* reaction MoCl(NH2)(g) + e⁻ → MoCl⁺(g) + NH2⁻(g) + e⁻: B2GP-PLYP-D3(BJ)//ωB97X-D3(BJ) (remark: not checked against measurements) E_th (thermochemical, 0 K) 10.81 eV
* aqueous cleavage of the Al-O bond of Al(OH)2(H2O)-OSi(OH)3 (a cluster model of a silicate of Al) by HF2⁻ with NH4⁺, explicit solvation by 3 extra waters, 1 molar etchant in preassociated form, bond from metal to entering group formed first: ωB97M-V/SMD//B3LYP-D4 (remark: this method missed its lab check; includes the metal's uptake of water; the metal may hold too few waters; forms with a further bridge, which can be much lower, were left out) electronic energy change on forming the reactant complex from the isolated reactants -86.4 kJ/mol, relative electronic energy of TS1 (Al–F formation and H transfer, separated reactants set to zero) -70.6 kJ/mol, electronic energy change from the separated reactants to the first intermediate (metal bearing a new group other than water, bond still intact) -130.8 kJ/mol, ΔE‡_elec (separated reactants → TS2, Al–F bond formation) -106.1 kJ/mol, relative electronic energy of intermediate 2 with the bond uncleaved and a new ligand other than water at the metal center (separated reactants = 0) -163.2 kJ/mol, electronic energy ΔE of the third TS (transfer of H) measured from the isolated reactants -105.2 kJ/mol
* H interstitial at the a-SiO2/a-InGaZnO4 interface, structural model 2, site in a-InGaZnO4 at 0.2 Å from interface no. 1, bound to 1 O in the +1 state and to 1 In plus 1 Zn in the -1 state, Fermi energy at the a-InGaZnO4 valence band edge, vs. H2 molecules: HISS (remark: one site in one model; includes a wider rearrangement of the stack; not checked against measurements) formation energy, charge state +1 -3.89 eV
* IrAl (Pm-3m), O bound to the Ir vacancy: r2SCAN+rVV10 on rescaled r2SCAN geometries (remark: not checked against measurements; the real crystal is probably full of vacancies, unlike this ideal one) log10 of the vacancy-to-host-atom ratio at which half of the oxygen is trapped at 100 °C -39.2, log10 of the vacancy-to-host-atom ratio at which half of the oxygen is trapped at 400 °C -21.9, log10 of the vacancy-to-host-atom ratio at which half of the oxygen is trapped at 800 °C -13.9
* gas-phase dissociation NbF5(AsH3)⁺ (in loosely held pieces) → NbF5⁺ + AsH3: ωB97M-V//ωB97X-D3(BJ) (remark: not checked against measurements) dissociation energy at 0 K 4.03 eV
* splitting of chemisorbed SiFI into adsorbed SiI and a fluorine adatom on Si-terminated CoSi2(111): harmonic transition-state theory on RPBE//rev-vdW-DF2 lg(k_fwd/s⁻¹) at 200 °C 3.8, lg(k_fwd/s⁻¹) at 300 °C 5.4, lg(k_fwd/s⁻¹) at 400 °C 6.5, log10 of the reverse rate coefficient in s⁻¹ per surface site at 300 °C, for unit coverages of the reacting species 4.9
* reaction of adsorbed Cp with adsorbed atomic O to form adsorbed cyclo[CCHCHCHCH] and adsorbed OH on Ru(0001): r2SCAN+rVV10//rev-vdW-DF2 (remark: not checked against measurements) energy of reaction with all species adsorbed separately 1.09 eV
* wurtzite GaN with 16.7% Zn and 16.7% Hf on the cation sublattice, (0001)-oriented film at 0% biaxial strain, single Ga32Zn8Hf8N48 special quasirandom structure: DFT-PBEsol (remark: not checked against measurements) thickness coupling coefficient kt² 7.0 %
* amorphous Si:H at 10 at.% H concentration (cell composition H12Si108), reaction Si-Si + NH3 → Si-NH2 + H-Si of one molecule with one Si-Si bond, at one 2.45 Å bond picked for a low product, with the attacked Si bonded to 1 H and 3 Si, and the leaving Si to 4 Si at angles of 109°, 119° and 122° to the bond: rev-vdW-DF2 on r2SCAN+rVV10 geometries (remark: the same calculation in r2SCAN+rVV10 missed its lab check on reaction energies; a learned potential made the glass; some cells of the glass have a lower form; the energy may include a settling of the glass) reaction energy ΔE referenced to the isolated molecule and the bare glass, negative if favorable -1.41 eV
* gaseous HfF4(AsH3), name: (arsine)tetrafluorohafnium: ωB97X-D3(BJ) stockholder (Hirshfeld) charge on Hf 0.87 e, per-atom F Hirshfeld charge -0.28 e, Hirshfeld charge on the arsine ligand 0.25 e
* second transition state in the aqueous cleavage of the Si-O bond of Si(OH)3-OSi(OH)3 (a cluster model of SiO2) by water (helped by acetic acid), 3 further explicit waters, etchant at 1 mol/L, associative path; at this point: 2 H transfers: ωB97M-V/SMD//B3LYP-D4 Wiberg bond index (WBI) for the Si-O bond to the departing group 0.39, IAO partial charge of the central Si 1.88 e, IAO charge q(O) of the leaving atom -0.89 e
* gaseous AsO2I⁺, doublet, cation of: iododioxoarsenic: ωB97X-D3(BJ) ZPVE 0.165 eV